Calculated properties

orthorhombic ZnCuPt$_2$ in Pmmm
functional: DFT (PBEsol)
longitudinal sound speed in the polycrystalline material: 4.404 km/s
v$_t$ (polycrystal): 2.096 km/s
Debye temperature derived from elastic moduli: 294.0 K

cubic FeMn$_2$Cr in Fm$\bar{3}$m
functional: DFT (PBEsol)
remark: doubtful: the cell is unstable against strain in DFT
longitudinal sound speed in the polycrystalline material: 6.704 km/s
v$_t$ (polycrystal): 3.608 km/s
Debye temperature derived from elastic moduli: 542.3 K

MnPd2 in Cmcm
functional: DFT (PBEsol)
remark: not the ground state
longitudinal sound speed in the polycrystalline material: 4.645 km/s
v$_t$ (polycrystal): 2.031 km/s
Debye temperature derived from elastic moduli: 280.4 K

cubic PdRuSb in F$\bar{4}$3m
functional: PET-OMat-S (machine-learned potential)
longitudinal sound speed in the polycrystalline material: 4.653 km/s
v$_t$ (polycrystal): 2.160 km/s
Debye temperature derived from elastic moduli: 271.9 K

orthorhombic Ni$_2$Co in Cmcm
functional: DFT (PBEsol)
longitudinal sound speed in the polycrystalline material: 6.455 km/s
v$_t$ (polycrystal): 3.549 km/s
Debye temperature derived from elastic moduli: 539.6 K

cubic Ru$_7$V in Fm$\bar{3}$m, lattice parameters set to VNi$_7$ values
functional: MACE-MPA-0 (machine-learned potential)
longitudinal sound speed in the polycrystalline material: 8.982 km/s
v$_t$ (polycrystal): 4.310 km/s
Debye temperature derived from elastic moduli: 646.0 K

CoNi7B4 in Cmm2
functional: DFT (r2SCAN)
longitudinal sound speed in the polycrystalline material: 7.173 km/s
v$_t$ (polycrystal): 3.720 km/s
Debye temperature derived from elastic moduli: 606.6 K

cubic InFeRuTa in F$\bar{4}$3m, lattice parameters set to TaRuFeAl values
functional: MACE-MPA-0 (machine-learned potential)
longitudinal sound speed in the polycrystalline material: 6.355 km/s
v$_t$ (polycrystal): 3.220 km/s
Debye temperature derived from elastic moduli: 446.1 K